{"formula": "a single Al adatom at a B step (with a triangular microfacet), with Zn in every second site of its edge, of Al(111)", "xc": "transition-state theory on PBEsol with r2SCAN+rVV10's prefactor", "remark": "the same calculation in r2SCAN+rVV10 missed its lab check on barriers; the adatom is metastable, as it's lower once it enters or rearranges the surface; the added element's arrangement is assumed; only a scale, as the barrier is under 3 kT", "terrace diffusion hop rate per path at 250 °C [s⁻¹]": 3e+11, "terrace diffusion hop rate per path at 400 °C [s⁻¹]": 5.2e+11}
{"formula": "one adsorbed Zn atom at a B-type step (triangular, {111}-like step face) on Zn(0001)", "xc": "transition-state theory on RPBE with r2SCAN+rVV10's prefactor", "remark": "the same calculation in r2SCAN+rVV10 missed its lab check on barriers; only a scale, as the barrier is under 3 kT", "terrace diffusion hop rate per path at 25 °C [s⁻¹]": 4.4e+11, "terrace diffusion hop rate per path at 100 °C [s⁻¹]": 4.9e+11, "terrace diffusion hop rate per path at 250 °C [s⁻¹]": 5.5e+11, "terrace diffusion hop rate per path at 400 °C [s⁻¹]": 5.9e+11}
{"formula": "single Mg atom adsorbed at the B step edge (triangular microfacet) of Rh(111)", "xc": "transition-state theory on RPBE with PBEsol's prefactor", "remark": "the same calculation in r2SCAN+rVV10 missed its lab check on barriers; only a scale, as the barrier is under 3 kT", "terrace diffusion hop rate per path at 100 °C [s⁻¹]": 2.3e+11, "terrace diffusion hop rate per path at 250 °C [s⁻¹]": 4.6e+11, "terrace diffusion hop rate per path at 400 °C [s⁻¹]": 6.8e+11}
{"formula": "a single Ir adatom at an A step (with a square microfacet) of Os(0001)", "xc": "transition-state theory on r2SCAN+rVV10", "remark": "this method missed its lab check on barriers", "terrace diffusion hop rate per path at 25 °C [s⁻¹]": 0.42, "terrace diffusion hop rate per path at 100 °C [s⁻¹]": 160, "terrace diffusion hop rate per path at 250 °C [s⁻¹]": 140000, "terrace diffusion hop rate per path at 400 °C [s⁻¹]": 6.2e+06}